Computed values

trigonal SnBa2Te3(11-20) surface (P-3m1, trigonal), thickness t = 11.9 Å
functional: hybrid DFT (HSE06)
calculated band gap Eg: 1.5 eV

La2Au2CuPt3 (Cm)
functional: DFT (r2SCAN)
mean interatomic distance between copper and its 5 nearest neighbouring atoms: 2.606 Å
mean interatomic distance between platinum and its 5 nearest neighbouring atoms: 2.775 Å